Calculated properties

We ran PBEsol on r2SCAN geometries on the (111) coherent twin boundary in GaP (#216) (rotation twin, +2% biaxial in-plane strain (tension positive)) and found that its step in an electron's potential energy across the fault (going towards the cation face) is 0.000 eV.